DFT results

* unsupported 6-cation-layer slab model of the brookite TiO2 (100) surface, indexed in a 9.2 × 5.4 × 5.1 Å basis, double-sided H2O adsorption, 3 per side per 28 Å² cell: HSE06 on r2SCAN+rVV10 geometries (remark: not checked against measurements; these methods wrongly put other TiO2 phases below rutile) 0 K formation energy E_f relative to bulk rutile (P42/mnm) and H2O(g) -162.0 meV per cation, total energy of the uncleaved crystal relative to that of bulk rutile (space group P42/mnm) -41.7 meV per cation
* a free-standing (110) film of 4 cation layers cut from rutile (P42/mnm) GeO2, 2×1 cell, with 2 H2O taken up on each face per 36 Å² cell: r2SCAN on r2SCAN+rVV10 geometries (remark: not checked against measurements) 0 K formation energy E_f relative to bulk rutile (P42/mnm) and H2O(g) -39.8 meV per cation